Computed values

HBr adsorbate on the clean (111) surface of palladium, coverage 0.95 per nm², reacted: split into Br (on Pd) and H (on Pd), 1 Br-H bond opened
functional: rev-vdW-DF2
shortest bond from adsorbate Br to surface Pd: 2.56 Å